Calculated properties

Q: What does LAK give for Bi2YS4Cl (C2/m)?
A: The directional harmonic mean hole mass ⟨1/m_h*⟩⁻¹ is 0.903 m0.